First-principles data

Task: estimate the r²SCAN+rVV10 result for C17H15N5O2 (space group P1).
Answer: shortest H–N bond length 1.01 Å, shortest C–H bond length 1.08 Å, shortest O–N bond length 1.26 Å, shortest C–N bond length 1.30 Å, shortest C–O bond length 1.34 Å and shortest C–C distance 1.38 Å

Task: estimate the hybrid DFT (HSE06) result for LaPd3Bi3 (space group P63/m).
Answer: calculated band gap E_g 0.0 eV

Q: What does r²SCAN+rVV10 give for Ba₈As₅O (space group I-4, tetragonal)?
A: The ρλ along the worst axis is 88.2 ×10⁻¹⁶ Ω m².

Q: What does DFT (r2SCAN) give for IrGaAl₄ (space group I4₁/amd, tetragonal)?
A: The shortest Ir–Al bond length is 2.51 Å and the shortest Ga–Al bond length is 2.63 Å.

Q: What does DFT (r2SCAN) give for trirutile-type lithium hexafluorotitanate?
A: The G-modulus is 33.0 GPa, the tensile modulus is 83.0 GPa, the Poisson's ratio ν is 0.26, the ρ is 3.08 g cm⁻³, the inverse volume compressibility is 57.2 GPa and the universal elastic anisotropy index is 0.54.

Task: estimate the DFT (r2SCAN) result for AgZnGa (space group I4mm).
Answer: partial DOS of Ag 4d states at E_F per eV and Ag atom 0.046, partial DOS of Zn 3d states at E_F per eV and Zn atom 0.006, partial DOS of Ga 4s states at E_F per eV and Ga atom 0.075 and partial DOS of Ga 4p states at E_F per eV and Ga atom 0.34

Q: What does DFT (r2SCAN) give for MnAg₇ (space group Fm-3m, cubic)?
A: The cell volume per atom is 17 Å³ per atom.

Task: estimate the DFT (r2SCAN) result for TiIrZn2 (space group P21/m).
Answer: shortest Zn–Zn distance 2.49 Å and shortest Ti–Ir bond length 2.59 Å

Task: estimate the DFT (r2SCAN) result for c-titanium(IV) sulfide.
Answer: ratio of bulk modulus to shear modulus 1.57, longitudinal speed of sound 5.62 km s⁻¹, speed of sound (transverse waves) 3.30 km s⁻¹, average elastic wave velocity v_m 3.66 km s⁻¹, Debye temperature 403 K and glass limit of κ_lat 0.93 W/mK
Experiment gives TiS2 (P-3m1) a Debye temperature of 234 K (calorimetric, from T^3 term, counting one atom per mole, low-temperature heat capacity).

Q: What does DFT (r2SCAN) give for ordered W₀.₇₅Mo₀.₂₅ (space group Cm, monoclinic)?
A: The electron occupation of the 5d subshell per tungsten atom is 4.9, the occupied W 5d band center relative to the Fermi level is -3.20 eV, the electron occupation of the 4d subshell per molybdenum atom is 5.2 and the occupied Mo 4d band center relative to the Fermi level is -3.13 eV.

Q: What does DFT (r2SCAN) give for MgPd₆Al₈ (space group R-3, rhombohedral)?
A: The average net Bader charge per Mg atom is 1.59 e, the average net Bader charge per Pd atom is -2.53 e and the average net Bader charge per Al atom is 1.70 e.

Task: estimate the r²SCAN+U+rVV10 result for FrV₂Br₆ (space group C2/m, monoclinic).
Answer: net magnetic moment μ 0.6 μB per atom